Relaxed structures from a DFT study of cyclo[CH2CH2CHCHCH2CHCHCH] adsorbed on Ir(100)

They can include metastable forms and reference structures, such as a clean host or a free molecule. Learned potentials proposed many of the starting structures, and made any amorphous part.

A slab (C8H11Ir80), relaxed in rev-vdW-DF2 with the first 48 atoms held:
99
Lattice="10.9144 0 0 0 10.9144 0 0 0 25" pbc="T T F"
Ir 0 0 6
Ir 2.729 0 6
Ir 5.457 0 6
Ir 8.186 0 6
Ir 0 2.729 6
Ir 2.729 2.729 6
Ir 5.457 2.729 6
Ir 8.186 2.729 6
Ir 0 5.457 6
Ir 2.729 5.457 6
Ir 5.457 5.457 6
Ir 8.186 5.457 6
Ir 0 8.186 6
Ir 2.729 8.186 6
Ir 5.457 8.186 6
Ir 8.186 8.186 6
Ir 1.364 1.364 7.929
Ir 4.093 1.364 7.929
Ir 6.822 1.364 7.929
Ir 9.55 1.364 7.929
Ir 1.364 4.093 7.929
Ir 4.093 4.093 7.929
Ir 6.822 4.093 7.929
Ir 9.55 4.093 7.929
Ir 1.364 6.822 7.929
Ir 4.093 6.822 7.929
Ir 6.822 6.822 7.929
Ir 9.55 6.822 7.929
Ir 1.364 9.55 7.929
Ir 4.093 9.55 7.929
Ir 6.822 9.55 7.929
Ir 9.55 9.55 7.929
Ir 0 0 9.859
Ir 2.729 0 9.859
Ir 5.457 0 9.859
Ir 8.186 0 9.859
Ir 0 2.729 9.859
Ir 2.729 2.729 9.859
Ir 5.457 2.729 9.859
Ir 8.186 2.729 9.859
Ir 0 5.457 9.859
Ir 2.729 5.457 9.859
Ir 5.457 5.457 9.859
Ir 8.186 5.457 9.859
Ir 0 8.186 9.859
Ir 2.729 8.186 9.859
Ir 5.457 8.186 9.859
Ir 8.186 8.186 9.859
Ir 1.366 1.366 11.812
Ir 4.093 1.366 11.806
Ir 6.819 1.362 11.812
Ir 9.548 1.365 11.811
Ir 1.355 4.097 11.828
Ir 4.091 4.079 11.8
Ir 6.825 4.089 11.821
Ir 9.554 4.108 11.848
Ir 1.357 6.819 11.849
Ir 4.09 6.82 11.796
Ir 6.82 6.823 11.82
Ir 1.356 9.545 11.824
Ir 6.833 9.548 11.829
Ir 4.096 9.562 11.799
Ir 9.563 6.826 11.855
Ir 9.554 9.533 11.854
Ir 0.005 0.026 13.633
Ir 2.733 0.002 13.635
Ir 5.454 0.004 13.636
Ir 8.18 0.016 13.647
Ir 0.002 2.709 13.639
Ir 2.73 2.725 13.638
Ir 5.454 2.725 13.635
Ir 8.179 2.71 13.642
Ir 2.758 5.444 13.624
Ir 5.433 5.449 13.618
Ir 2.765 8.199 13.616
Ir 5.432 8.191 13.622
Ir 10.904 5.43 13.736
Ir 8.161 5.471 13.672
Ir 0.016 8.232 13.746
Ir 8.161 8.168 13.707
C 8.122 6.015 15.732
C 7.882 7.5 15.744
H 1.577 6.771 15.767
C 0.488 6.901 15.788
H 6.787 7.65 15.813
C 10.713 5.63 15.88
C 0.115 8.295 15.897
H 1.025 8.894 16.05
H 7.214 5.488 16.073
H 0.489 4.857 16.246
H 9.776 9.956 16.184
H 9.167 4.331 16.493
C 9.324 5.42 16.452
C 9.906 8.967 16.66
C 8.529 8.33 16.847
H 7.839 9.155 17.085
H 9.327 5.767 17.509
H 8.551 7.69 17.749
H 10.31 9.184 17.669

A slab (C8H11Ir80), relaxed in rev-vdW-DF2 with the first 48 atoms held:
99
Lattice="10.9144 0 0 0 10.9144 0 0 0 25" pbc="T T F"
Ir 0 0 6
Ir 2.729 0 6
Ir 5.457 0 6
Ir 8.186 0 6
Ir 0 2.729 6
Ir 2.729 2.729 6
Ir 5.457 2.729 6
Ir 8.186 2.729 6
Ir 0 5.457 6
Ir 2.729 5.457 6
Ir 5.457 5.457 6
Ir 8.186 5.457 6
Ir 0 8.186 6
Ir 2.729 8.186 6
Ir 5.457 8.186 6
Ir 8.186 8.186 6
Ir 1.364 1.364 7.929
Ir 4.093 1.364 7.929
Ir 6.822 1.364 7.929
Ir 9.55 1.364 7.929
Ir 1.364 4.093 7.929
Ir 4.093 4.093 7.929
Ir 6.822 4.093 7.929
Ir 9.55 4.093 7.929
Ir 1.364 6.822 7.929
Ir 4.093 6.822 7.929
Ir 6.822 6.822 7.929
Ir 9.55 6.822 7.929
Ir 1.364 9.55 7.929
Ir 4.093 9.55 7.929
Ir 6.822 9.55 7.929
Ir 9.55 9.55 7.929
Ir 0 0 9.859
Ir 2.729 0 9.859
Ir 5.457 0 9.859
Ir 8.186 0 9.859
Ir 0 2.729 9.859
Ir 2.729 2.729 9.859
Ir 5.457 2.729 9.859
Ir 8.186 2.729 9.859
Ir 0 5.457 9.859
Ir 2.729 5.457 9.859
Ir 5.457 5.457 9.859
Ir 8.186 5.457 9.859
Ir 0 8.186 9.859
Ir 2.729 8.186 9.859
Ir 5.457 8.186 9.859
Ir 8.186 8.186 9.859
Ir 1.36 1.355 11.828
Ir 4.091 1.366 11.812
Ir 6.827 1.356 11.824
Ir 9.552 1.357 11.849
Ir 1.378 4.091 11.8
Ir 4.091 4.093 11.806
Ir 6.809 4.096 11.799
Ir 9.552 4.09 11.796
Ir 1.368 6.825 11.821
Ir 4.095 6.819 11.812
Ir 6.824 6.833 11.829
Ir 9.548 6.82 11.82
Ir 4.092 9.548 11.811
Ir 1.349 9.554 11.849
Ir 6.839 9.554 11.854
Ir 9.546 9.563 11.855
Ir 2.748 0.002 13.639
Ir 5.431 0.005 13.633
Ir 2.732 2.731 13.638
Ir 5.455 2.733 13.635
Ir 0.013 2.758 13.624
Ir 8.172 2.765 13.616
Ir 0.008 5.433 13.618
Ir 8.181 5.432 13.622
Ir 2.732 5.454 13.635
Ir 5.454 5.454 13.636
Ir 2.747 8.179 13.642
Ir 5.441 8.18 13.647
Ir 8.139 0.015 13.746
Ir 8.203 8.161 13.706
Ir 10.9 8.161 13.672
Ir 0.026 10.904 13.737
C 8.87 7.882 15.743
C 10.355 8.122 15.732
C 9.472 0.488 15.788
H 9.602 1.577 15.768
H 8.72 6.787 15.813
C 8.077 0.116 15.895
C 10.742 10.712 15.882
H 7.479 1.026 16.049
H 10.882 7.213 16.073
H 0.601 0.487 16.247
H 6.415 9.781 16.187
H 1.125 9.166 16.494
C 0.036 9.323 16.453
C 7.405 9.908 16.661
C 8.039 8.53 16.846
H 7.212 7.84 17.081
H 10.603 9.326 17.509
H 8.678 8.549 17.75
H 7.191 10.312 17.67

A slab (C8H11Ir80), relaxed in rev-vdW-DF2 with the first 48 atoms held:
99
Lattice="10.9144 0 0 0 10.9144 0 0 0 25" pbc="T T F"
Ir 0 0 6
Ir 2.729 0 6
Ir 5.457 0 6
Ir 8.186 0 6
Ir 0 2.729 6
Ir 2.729 2.729 6
Ir 5.457 2.729 6
Ir 8.186 2.729 6
Ir 0 5.457 6
Ir 2.729 5.457 6
Ir 5.457 5.457 6
Ir 8.186 5.457 6
Ir 0 8.186 6
Ir 2.729 8.186 6
Ir 5.457 8.186 6
Ir 8.186 8.186 6
Ir 1.364 1.364 7.929
Ir 4.093 1.364 7.929
Ir 6.822 1.364 7.929
Ir 9.55 1.364 7.929
Ir 1.364 4.093 7.929
Ir 4.093 4.093 7.929
Ir 6.822 4.093 7.929
Ir 9.55 4.093 7.929
Ir 1.364 6.822 7.929
Ir 4.093 6.822 7.929
Ir 6.822 6.822 7.929
Ir 9.55 6.822 7.929
Ir 1.364 9.55 7.929
Ir 4.093 9.55 7.929
Ir 6.822 9.55 7.929
Ir 9.55 9.55 7.929
Ir 0 0 9.859
Ir 2.729 0 9.859
Ir 5.457 0 9.859
Ir 8.186 0 9.859
Ir 0 2.729 9.859
Ir 2.729 2.729 9.859
Ir 5.457 2.729 9.859
Ir 8.186 2.729 9.859
Ir 0 5.457 9.859
Ir 2.729 5.457 9.859
Ir 5.457 5.457 9.859
Ir 8.186 5.457 9.859
Ir 0 8.186 9.859
Ir 2.729 8.186 9.859
Ir 5.457 8.186 9.859
Ir 8.186 8.186 9.859
Ir 1.366 1.364 11.824
Ir 4.092 1.368 11.809
Ir 6.83 1.361 11.829
Ir 9.554 1.359 11.822
Ir 1.372 4.093 11.806
Ir 4.088 4.088 11.805
Ir 6.82 4.094 11.808
Ir 9.555 4.096 11.808
Ir 1.362 6.826 11.828
Ir 4.091 6.817 11.81
Ir 6.826 6.829 11.827
Ir 9.556 6.827 11.845
Ir 1.362 9.548 11.821
Ir 4.101 9.547 11.815
Ir 9.518 9.528 11.84
Ir 6.82 9.561 11.837
Ir 2.742 0 13.636
Ir 5.44 0.018 13.643
Ir 0.005 2.745 13.634
Ir 2.729 2.728 13.637
Ir 5.457 2.732 13.635
Ir 8.187 2.741 13.63
Ir 0.014 5.44 13.641
Ir 5.451 5.442 13.628
Ir 8.181 5.421 13.631
Ir 2.729 5.455 13.637
Ir 2.733 8.185 13.636
Ir 5.413 8.179 13.638
Ir 8.209 0.017 13.709
Ir 10.906 8.208 13.696
Ir 10.91 10.899 13.658
Ir 8.174 8.185 13.783
C 8.964 0.022 15.741
C 10.629 8.856 15.739
C 10.337 10.325 15.661
C 8.395 7.471 15.811
H 6.277 7.567 15.776
C 7.173 8.22 15.797
H 9.125 1.102 15.88
H 8.236 6.375 15.85
H 6.091 10.048 15.951
H 0.735 8.733 16.136
H 0.176 0.002 16.214
C 9.714 7.861 16.462
C 6.874 9.506 16.523
H 10.293 6.928 16.553
C 7.999 10.479 16.847
H 7.51 0.472 17.237
H 9.53 8.208 17.499
H 6.383 9.215 17.473
H 8.608 10.086 17.68
